Calculated properties

pair of bare W(110) and, as its reference, amorphous SiO2 with 4.1 OH/nm², initial uptake of HfI4 after the inhibitor aniline (100 Pa; a layer with a one-molecule gap in each cell wherever it stays), precursor supplied at 10 Pa by transition-state theory on r2SCAN+rVV10 (no better than guessing on published processes) (remark: this method missed its lab check on sticking probabilities; first steps on ideal surfaces, not a film's selectivity; one patch of a glass that a learned potential made; the reference surface relaxed to a lower form; the slab has a lower form; this approach missed its lab check on selectivity; uptake on W(110) may be too high) => decadic logarithm of the uptake rate ratio r(W(110))/r(SiO2) at 150 °C 0.0, decadic logarithm of the uptake rate ratio r(W(110))/r(SiO2) at 250 °C 0.0, decadic logarithm of the uptake rate ratio r(W(110))/r(SiO2) at 350 °C 0.0